{"formula": "zinc-blende SiGe", "sg": "F-43m", "case": "Co on Si's site, an ordered alloy, charge 0, spin 1/2, about C3v symmetry, nucleus: Si with 4 Ge at 2.39 to 2.40 Å, 7.84 Å from the atom with the most spin, mean of 3 alike", "xc": "r²SCAN on HSE06 geometries", "remark": "may be spin-contaminated", "net spin on the atom (in its Voronoi cell) [electrons]": 0.005}
{"formula": "corundum (aluminum(III) oxide)", "case": "N_O-v_O pair, net magnetization 0 μB (q = +3), 1 μB (q = +2), metastable geometry for q = +3", "xc": "HISS", "remark": "a lower electronic state was found; the carrier changes its orbital on the way; one vibration describes it poorly; such barriers missed their lab check, and real ones can be far lower", "Marcus capture barrier (electron capture at charge +3) [eV]": 1.36, "classical capture barrier from the configuration-coordinate curves (hole capture at charge +2) [eV]": 0.38, "Marcus capture barrier (hole capture at charge +2) [eV]": 0.37}
{"formula": "reaction Ni(acac)2(g) + 3 O2(g) → Ni(s) + 10 CO(g) + 7 H2(g)", "case": "acac: acetylacetonate", "xc": "rev-vdW-DF2", "remark": "this method missed its lab check, putting depositions too far uphill", "electronic reaction energy [eV]": 1.82, "reaction free energy with each gas at 1 bar (200 °C) [eV]": -9.02, "reaction free energy with each gas at 1 bar (300 °C) [eV]": -10.88, "reaction free energy with each gas at 1 bar (400 °C) [eV]": -12.74}
{"formula": "Na_Zr in a-Ru50Zr50", "case": "site average", "xc": "PBEsol on r²SCAN geometries", "remark": "not checked against measurements; a learned potential made the glass; only 1 site gave a value; sites were chosen for an easy hop of the host's atom", "binding energy to a neighbouring Zr vacancy (positive if they attract) [eV]": 0.31}
{"formula": "amorphous multicomponent oxide with In, Ga and Zn cations in a mole ratio of 2:1:1", "case": "O atom (neighbours Ga at 1.84 Å (which has 4 O), Ga at 1.90 Å (4 O), In at 2.14 Å (5 O); 2.1 Å from the defect) at an O vacancy (charge +2; the missing O was bonded to 1 In, 2 Ga and 1 Zn; nearest metals In at 1.9 Å, Ga at 2.2 Å, Zn at 2.2 Å, Ga at 2.3 Å and Zn at 2.9 Å)", "xc": "r²SCAN with half a core hole", "remark": "such values missed their lab check; a learned potential made the glass", "shift of the onset of the O K-edge absorption (relative to the same atom without the defect) [eV]": -0.43, "shift of the centroid of the O K-edge absorption (relative to the same atom without the defect) [eV]": -0.10}
{"formula": "otherwise bare InP(110)", "case": "reaction Cl* + H* → HCl(g) (recombinative desorption) at two top atoms that face each other across a trough (In-Cl and P-H), in-plane supercell area 1.47 nm²", "xc": "r²SCAN+rVV10", "remark": "this method missed its lab check on barriers; the saddle may be that of another motion", "activation barrier [eV]": 1.02, "reverse barrier (from the adsorbed products) [eV]": 0.00, "overall barrier (largest rise from any state to a later one, desorption included) [eV]": 1.38}
{"formula": "initially bare Mo(110), then modified (added S: 1.2 per nm²)", "case": "recoil ejection of S from the surface, kick along the outward normal to the S atom, which has 4 S-Mo bonds to the surface and is outermost, 0.84 nm² cell at 0 K", "xc": "r²SCAN molecular dynamics", "remark": "not checked against measurements", "outward kinetic energy left to the S once it has escaped (estimated after a recoil of 6.759 eV) [eV]": 0.15, "outward kinetic energy left to the S once it has escaped (estimated after a recoil of 9.159 eV) [eV]": 2.68}
{"formula": "Mg on the Sc site at the Σ11 (113)[1-10] symmetric tilt GB in L1_2 Al3Sc", "case": "number of solute atoms per unit GB area = 1.81 nm⁻²", "xc": "PBEsol + Landauer transport", "remark": "the same calculation in r2SCAN missed its lab check on pure metals' clean boundaries; may not be converged", "specific resistance added to the clean boundary's [fΩ m²]": -0.13, "specific resistance [fΩ m²]": 1.58, "mean electron reflection probability [%]": 47.6, "Landauer conductance per area [×10¹⁵ S/m²]": 0.3014}
{"formula": "amorphous multicomponent oxide with In, Ga and Zn cations in a mole ratio of 1:2:1", "case": "In atom (bonded to 5 O at 1.99 to 2.30 Å), sample 8, generated by quenching, no defect introduced", "xc": "LAK on r²SCAN geometries", "remark": "such values missed their lab check, which had only other elements; a learned potential made the glass; the sign means little, as η is near 1", "quadrupole coupling C_Q of ¹¹⁵In [MHz]": -300}
{"formula": "free-standing fluorite (Fm-3m) CeO2(111) slab with 5 cation layers", "case": "surface loading of 3 HCl for every 51 Å² of each face", "xc": "r²SCAN+rVV10", "remark": "not checked against measurements", "mean bond length in cation layer 1 (counted from the surface, mean of both faces) [Å]": 2.357, "mean bond length in cation layer 2 (counted from the surface, mean of both faces) [Å]": 2.349, "mean bond length in cation layer 3 (counted from the surface, mean of both faces) [Å]": 2.349}
{"formula": "amorphous Si36O75H6 cell representing SiO2 with one OH per six silicon atoms", "case": "reaction Si-OH + CH3OH → Si-OCH3 + H2O of one molecule with one Si-OH bond, at one Si–O–H site with a 115° angle, chosen for a low-energy product, scissile bond 1.62 Å, 4 O on the attacked Si, 1 H and 1 Si on the leaving O", "xc": "rev-vdW-DF2 on r²SCAN+rVV10 geometries", "remark": "the same calculation in r2SCAN+rVV10 missed its lab check on reaction energies; the glass is a bond-switching model", "reaction energy (from the free gas and the empty glass, with the by-product removed to the gas, negative if favourable) [eV]": -0.19}
{"formula": "vitreous TiSi2O6", "case": "one CH4 molecule, at one cell's bottleneck, in a ring of 1 Ti, 7 Si and 8 O atoms, centred 1.74 Å from the nearest atom of the undisturbed glass, closest contact H to O 2.19 Å, at the transition state", "xc": "r²SCAN+rVV10", "remark": "a learned potential made the glass", "harmonic wavenumber of the guest with the glass held still (highest mode) [cm-1]": 3320, "harmonic wavenumber of the guest with the glass held still (2nd highest mode) [cm-1]": 3230, "harmonic wavenumber of the guest with the glass held still (3rd highest mode) [cm-1]": 3190, "harmonic wavenumber of the guest with the glass held still (4th highest mode) [cm-1]": 3070, "harmonic wavenumber of the guest with the glass held still (5th highest mode) [cm-1]": 1580, "harmonic wavenumber of the guest with the glass held still (6th highest mode) [cm-1]": 1580}
{"formula": "threefold-coordinated Si atom with one dangling bond and three Si neighbours, near the interface between SiO2 and Si(001)", "case": "0.7 Å into the Si from interface 2, total charge 0, reaction: Si-F + H2O → Si-OH + HF", "xc": "r²SCAN+rVV10", "remark": "one path at one site in one model; not checked against measurements", "energy of the initial state relative to the neutral passivated site alone and H2O in the gas [eV]": -0.44, "energy of the transition state relative to the neutral passivated site alone and H2O in the gas [eV]": 0.69, "energy of the final state relative to the neutral passivated site alone and H2O in the gas [eV]": -0.19}
{"formula": "the reaction Ru(EtCp)(dmpd)* → Ru(EtCp)* + dmpd* on Ru(10-15) precovered with 5.9 NH per nm²", "case": "1.69 nm² cell, dmpd: 2,4-dimethylpentadienyl", "xc": "harmonic transition-state theory on rev-vdW-DF2", "remark": "this method missed its lab check on clean surfaces' barriers; the layer rearranges into a higher form than its reference, and a lower one may exist; the search may have missed a lower arrangement of the layer; may be too fast, as any rise to the separated fragments isn't counted", "log10 of the forward rate constant in s⁻¹ (200 °C)": 4.7, "log10 of the forward rate constant in s⁻¹ (300 °C)": 6.1, "log10 of the forward rate constant in s⁻¹ (400 °C)": 7.2, "log10 of the reaction probability per collision from the gas (300 °C, if the layer doesn't block it)": 0.0}
{"formula": "anatase TiO2 with 1 Er for Ti and 1 F for O in 16 formula units", "case": "lowest arrangement found, stress-free, space group Pmm2, the ideal anatase cell's axes a ≤ b", "xc": "DFT (LDA)", "remark": "not checked against measurements; functionals disagree on whether it's polar; includes local shifts around the defects", "mean polar displacement of Ti along a [Å]": 0.000, "mean polar displacement of Ti along b [Å]": 0.000, "mean polar displacement of Ti along c [Å]": 0.021}
{"formula": "In vacancy close to the interface between Al2O3 and the cation-terminated (001) surface of In0.5Ga0.5As", "case": "9.3 Å into the In0.5Ga0.5As from interface 2, the lower cation-terminated (001) face of In0.5Ga0.5As against Al2O3, at a site bonded to 4 As, Fermi level at the VBM of In0.5Ga0.5As, against tetragonal In", "xc": "DFT (r2SCAN)", "remark": "one site in one model; not checked against measurements", "formation energy (charge -1) [eV]": 3.54, "formation energy (charge -2) [eV]": 3.72, "formation energy (charge -3) [eV]": 4.18}
{"formula": "diamond-cubic germanium", "case": "Al_Ge-N_Ge pair, at the measured lattice, charge 0, C3v symmetry, local vibrational mode: the highest of 4, shared by the defect's N and Al", "xc": "DFT (r2SCAN)", "isotope shift of the harmonic wavenumber (¹⁵N in place of ¹⁴N at the defect's N) [cm-1]": -13.6}
{"formula": "unfunctionalized RuAl(110)", "case": "ordered monolayer of the alcohol C10H5F17O (R-OH → RO* + ½ H2, R = 1H,1H,2H,2H-perfluorodecyl), packing density 3.19 molecules/nm², 2 per supercell", "xc": "optB88-vdW on rev-vdW-DF2 geometries", "remark": "not checked against measurements; r2SCAN+rVV10's magnetism here may be an artefact; noisy by about 0.05 eV", "work function of the uncoated surface [eV]": 4.92}
{"formula": "monoclinic zirconium(IV) oxide", "case": "Cl_O-Ge_Zr pair, charge 0, spin 1/2, on the O site with 3 Zr at a mean 2.09 Å, about C1 symmetry, nucleus: Cl with 1 Ge at 2.43 Å, 2 Zr at 2.44 to 2.53 Å and 2 O at 2.71 to 2.72 Å, part of the defect, 2.43 Å from the atom with the most spin", "xc": "DD-PBE0 on HSE06 geometries", "remark": "this charge is never the stable one", "quadrupole coupling eQVzz/h of ³⁵Cl [MHz]": -12.3, "net spin on the atom (in its Voronoi cell) [electrons]": 0.094}
{"formula": "protonolysis reaction W(OH)3Br2(g) + H2O(g) → W(OH)4Br(g) + HBr(g)", "xc": "transition-state theory with Eckart tunneling on ωB97M-V//ωB97X-D3(BJ)", "remark": "this method missed its lab check on rates; strong spin-orbit coupling is left out", "log10 of the rate constant in cm³ molecule⁻¹ s⁻¹ (100 °C, high-pressure limit)": -13.7, "log10 of the rate constant in cm³ molecule⁻¹ s⁻¹ (200 °C, high-pressure limit)": -13.8, "log10 of the rate constant in cm³ molecule⁻¹ s⁻¹ (300 °C, high-pressure limit)": -13.9, "log10 of the rate constant in cm³ molecule⁻¹ s⁻¹ (400 °C, high-pressure limit)": -13.9}
{"formula": "cubic GaAl3P4", "sg": "P-43m", "case": "Re_Al, ordered compound, μi set to the pure elements", "xc": "rev-vdW-DF2 with HSE06 band edges", "remark": "not checked against measurements", "formation energy with Fermi level in mid gap [eV]": 3.44, "most stable charge with Fermi level in mid gap [e]": 0.00}
{"formula": "bixbyite yttrium sesquioxide", "case": "Co_Y, charge +2, spin 3, on the Y site with 6 O at a mean 2.28 Å, about C1 symmetry, nucleus: Co with 4 O at 1.83 to 1.85 Å, part of the defect and with the most spin", "xc": "r²SCAN on HSE06 geometries", "remark": "a lower, rearranged state exists", "net spin on the atom (in its Voronoi cell) [electrons]": 3.203}
{"formula": "orthorhombic hafnium(IV) oxide (HfO2)", "sg": "Pca21", "case": "La_Hf-Y_Hf pair, charge -1, spin 1/2, about C1 symmetry, nucleus: Y with 7 O at 2.14 to 2.40 Å, part of the defect, 2.23 Å from the atom with the most spin", "xc": "r²SCAN on HSE06 geometries", "remark": "this charge is never the stable one; the electron may be partly the host's own", "net spin on the atom (in its Voronoi cell) [electrons]": -0.005}
{"formula": "Ir(MeCp)(chd) adsorbed on Ir(100)", "case": "chd: 1,3-cyclohexadiene", "xc": "detailed balance with unit sticking on r²SCAN+rVV10//rev-vdW-DF2", "remark": "the same calculation in rev-vdW-DF2 missed its lab check on binding energies; an adsorbate's ring lies on the surface, and has nearly left its metal", "log10 of the desorption rate constant in s⁻¹ (200 °C)": -35.6, "log10 of the desorption rate constant in s⁻¹ (300 °C)": -26.0, "log10 of the desorption rate constant in s⁻¹ (400 °C)": -19.2}